With GLLB-SC, we obtain for SiO2 (silica) (#46) ((001) plane strained biaxially by +1.6%) (remark: doubtful) a hole eff. mass (directional harmonic avg.) of 7.423 m₀.
With r2SCAN, we obtain for Al3Ga2ScN6 (#12) a hole eff. mass (directional harmonic avg.) of 0.626 m₀.